First-principles data

With DFT-PBE, we obtain for a neutral Ta vacancy in HfTaTe4 [P-3m1] (24-atom cell) a density of states within about 0.4 eV of the Fermi level of 0.452 states/eV per atom.
With DFT (r2SCAN), we obtain for Mo$_{3}$Ag [P2/m, #10] a density of states within about 0.4 eV of the Fermi level of 0.731 states/eV per atom.